| Crystal | Space group | System | Theory | Remark | Result |
|---|---|---|---|---|---|
| wurtzite AlN | P6_3mc, #186 | Ti_Al–Y_Al complex, charge state -1, S = 1, approximately Cs symmetry | PBEsol on HSE06 geometries | - | integrated spin density summed over all Al sites 0.27 electrons; integrated spin density summed over all N sites 0.32 electrons; integrated spin density summed over all Ti sites 1.31 electrons; integrated spin density summed over all Y sites 0.09 electrons |
| θ-Al2O3 | C2/m, #12 | F_O–N_O complex, q = -1, S = 1/2, 3-fold and 4-fold coordinated O sites with mean Al–O distances of 1.83 and 1.93 Å, approximate C1 symmetry | DD-PBE0 on HSE06 geometries | this charge is never the stable one | integrated spin density summed over all Al sites 0.56 electrons; integrated spin density summed over all F sites 0.08 electrons; integrated spin density summed over all N sites 0.00 electrons; integrated spin density summed over all O sites 0.35 electrons |
| zircon-type HfSiO4 | - | Al_Si–F_O complex, +1 charge state, S = 1/2, symmetry close to C1 | DD-PBE0 on HSE06 geometries | - | integrated spin density summed over all Al sites 0.00 electrons; integrated spin density summed over all F sites 0.00 electrons; integrated spin density summed over all Hf sites -0.02 electrons; integrated spin density summed over all O sites 1.02 electrons; integrated spin density summed over all Si sites 0.00 electrons |